PET-MAD-S 1.6+D3(BJ) (machine-learned potential) predicts that orthorhombic ordered Hf0.5Zr0.25Ti0.25O2 (C222) (+0.5% biaxial strain parallel to (001)) has an E_strain of 0.355 meV atom⁻¹ and an average in-plane stress (tensile positive) of 0.874 GPa.

r²SCAN gives hexagonal lutetium lanthanum ruthenium silicide (LuLaRu6Si4) (P6/mmm) (-3% biaxial strain parallel to (0001)) (remark: doubtful) an E_strain of 29.68 meV atom⁻¹.

MACE-MPA-0+D3(BJ) (machine-learned potential) predicts that tetragonal yttrium tantalum oxide (YTaO4) (I-4m2) (+2.4% biaxial strain parallel to (001)) has an E_strain of 12.65 meV atom⁻¹ and an average in-plane stress (tensile positive) of 5.623 GPa.

PET-OMat-S (machine-learned potential) gives rhombohedral zirconium niobium carbide (Zr3NbC4) (R-3m) (+1% biaxial strain parallel to (0001)) an E_strain of 3.666 meV atom⁻¹ and an average in-plane stress (tensile positive) of 4.614 GPa.

rigid-ion Morse (force field) gives BaSrTi2O6 (Amm2) (+1.5% biaxial strain in the (001) plane) (remark: doubtful) an E_strain of 5.912 meV atom⁻¹ and an average in-plane stress (tensile positive) of 4.961 GPa.

PET-OMat-S (machine-learned potential) gives rammelsbergite (NiAs2) (+3.6% axial strain in the [010] direction) an E_strain of 13.29 meV atom⁻¹ and a σ (uniaxial, tension positive) of 7.091 GPa.

PET-OMat-S (machine-learned potential) predicts that cubic ordered Ta3Sn0.5Ge0.5 (Pm-3) (+1.5% biaxial strain parallel to (001)) has an E_strain of 5.715 meV atom⁻¹ and an average in-plane stress (tensile positive) of 3.594 GPa.

PET-MAD-S 1.6 (machine-learned potential) gives trigonal In3NAsSb (P3m1) (+0.8% biaxial strain parallel to (0001)) an E_strain of 0.941 meV atom⁻¹ and an average in-plane stress (tensile positive) of 0.753 GPa.

GFN1-xTB (tight binding) predicts that monoclinic palladium nickel silicide (PdNi3Si4) (Pm) (+1.5% biaxial strain parallel to (001)) (remark: doubtful: it relaxed to a cell whose proportions differ from the given one's by over 8%) has an E_strain of 1.980 meV atom⁻¹ and an average in-plane stress (tensile positive) of 1.750 GPa.

rigid-ion Morse (force field) predicts that akimotoite (MgSiO3) (+1.5% biaxial strain parallel to (0001)) has an E_strain of 5.873 meV atom⁻¹ and an average in-plane stress (tensile positive) of 6.516 GPa.

GGA-PBE predicts that Zr2Nb3C2N3 (Cm) (+3% uniaxial strain along [100]) (remark: doubtful: it includes the strain energy of another functional's geometry) has an E_strain of 2.723 meV atom⁻¹.

GGA-PBEsol gives monoclinic sodium calcium tin oxide (Na2CaSnO4) (C2/m) (-1.6% biaxial strain parallel to (010)) an E_strain of 3.923 meV atom⁻¹ and an average in-plane stress (tensile positive) of -2.931 GPa.

PET-OMAD-S (machine-learned potential) predicts that a two-dimensional crystal of TiSTe (+1% in-plane biaxial strain) has an E_strain of 1.603 meV atom⁻¹ and a mean in-plane 2D stress (positive = tensile) of 0.804 N/m.

PET-OMAD-S (machine-learned potential) predicts that monoclinic ordered In0.75Ga0.25N (Pm) (+2% biaxial strain parallel to (001)) has an E_strain of 8.282 meV atom⁻¹ and an average in-plane stress (tensile positive) of 4.526 GPa.

SevenNet-0 (machine-learned potential) predicts that orthorhombic ordered NbAs0.5P0.5 (Imm2) (+2% axial strain in the [001] direction) has an E_strain of 2.454 meV atom⁻¹ and a σ (uniaxial, tension positive) of 2.235 GPa.

PBE+D3(BJ) predicts that monoclinic zirconium platinum selenide (ZrPtSe4) (P2/m) (uniaxial ε_[100] = +3%, ε⊥ = 0) has an E_strain of 2.475 meV atom⁻¹ and a σ (uniaxial, tension positive) of 1.139 GPa.

PET-MAD-S 1.6 (machine-learned potential) predicts that monoclinic potassium gold sulfide (KAu3S2) (C2/m) (uniaxial ε_[001] = +2.25%, ε⊥ = 0) has an E_strain of 1.280 meV atom⁻¹ and a σ (uniaxial, tension positive) of 0.648 GPa.

SevenNet-0 (machine-learned potential) predicts that monoclinic ordered W0.2Mo0.8As0.6P0.4 (Cm) (-2% biaxial strain parallel to (010)) has an E_strain of 6.098 meV atom⁻¹ and an average in-plane stress (tensile positive) of -2.908 GPa.

PET-OMat-S (machine-learned potential) gives rhombohedral ordered Sn0.75Ge0.25Te (R3m) (-2.4% biaxial strain parallel to (10-10)) an E_strain of 5.075 meV atom⁻¹ and an average in-plane stress (tensile positive) of -1.006 GPa.

GGA-PBEsol predicts that trigonal ordered Hg0.5Zn0.5S (P3m1) (under biaxial strain of +1% in the (10-10) plane, other dimensions fixed) has an E_strain of 1.935 meV atom⁻¹ and an average in-plane stress (tensile positive) of 1.515 GPa.

MACE-MPA-0+D3(BJ) (machine-learned potential) gives MnBi2Se2Te2 (R3m) (+1% biaxial strain in the (0001) plane) an E_strain of 1.174 meV atom⁻¹ and an average in-plane stress (tensile positive) of 0.665 GPa.

MACE-MPA-0 (machine-learned potential) gives Al2PAs (P3m1) (+3% biaxial strain in the (0001) plane) an E_strain of 20.21 meV atom⁻¹ and an average in-plane stress (tensile positive) of 4.740 GPa.

MACE-MPA-0 (machine-learned potential) gives tetragonal Fe-Co-Ni compound Fe5Co2Ni3 (P4/mmm) (under +1.12% shear between [001] and [110]) an E_strain of 0.454 meV atom⁻¹ and a shear stress τ of 1.127 GPa.

GGA-PBEsol predicts that hexagonal hafnium phosphide (Hf2P) (P-62m) (-3% biaxial strain parallel to (0001)) has an E_strain of 29.97 meV atom⁻¹ and an average in-plane stress (tensile positive) of -9.688 GPa.

GFN1-xTB (tight binding) gives GaAl2As3 (P3m1) (+2.4% biaxial strain in the (0001) plane, other dimensions held) an E_strain of 11.16 meV atom⁻¹ and an average in-plane stress (tensile positive) of 3.078 GPa.

PET-OMAD-S (machine-learned potential) gives trigonal ordered CdS0.875Se0.125 (P3m1) (+1.5% axial strain in the [1-100] direction) an E_strain of 0.844 meV atom⁻¹ and a σ (uniaxial, tension positive) of 0.722 GPa.

revPBE predicts that a sheet of ZnBi2Te4 (+2.4% biaxial strain in its plane) has an E_strain of 6.450 meV atom⁻¹ and a mean in-plane 2D stress (positive = tensile) of 1.928 N/m.

LDA gives orthorhombic potassium sodium chloride (KNa2Cl3) (Immm) (+2% axial strain in the [100] direction) an E_strain of 0.903 meV atom⁻¹ and a σ (uniaxial, tension positive) of 0.628 GPa.

rigid-ion Morse (force field) gives tetragonal ordered BaZr0.5Ti0.5O3 (P4/mmm) (under biaxial strain of +1% in the (100) plane, other dimensions fixed) an E_strain of 3.442 meV atom⁻¹ and an average in-plane stress (tensile positive) of 3.866 GPa.

rigid-ion Morse (force field) gives monoclinic GeSi2O6 (C2) (+2.4% axial strain in the [001] direction) an E_strain of 1.808 meV atom⁻¹ and a σ (uniaxial, tension positive) of 1.712 GPa.

GGA-PBE gives GeScSbSe2Te2 (I-4m2) (+2.4% uniaxial strain along [001]) an E_strain of 5.155 meV atom⁻¹ and a σ (uniaxial, tension positive) of 2.304 GPa.

LDA gives SnSi2O6 (C222) (-1% uniaxial strain along [010]) an E_strain of 0.252 meV atom⁻¹ and a σ (uniaxial, tension positive) of -0.426 GPa.